Simulation summary

Crystal & Symmetry & Case & Functional & Remark & Result \\
\hline
Sc2Pt7RhIn6 & #6 & - & r²SCAN & doubtful: the cells may differ in a second way, such as a distortion that only some of them made, so their differences needn't come from the stated change & lattice parameter a 8.004 Å; cell length b 4.624 Å; c-axis lattice parameter 8.026 Å; angle between the a and c axes of the conventional cell 109.2 degrees \\
In3Ga3N2As4 & #8 & neutral As vacancy (V_As) (site 3 of 3), 36-atom host supercell, chemical potentials taken from the elemental phases & optB86b-vdW & doubtful: it includes the strain energy of another functional's geometry & E_form 2.43 eV \\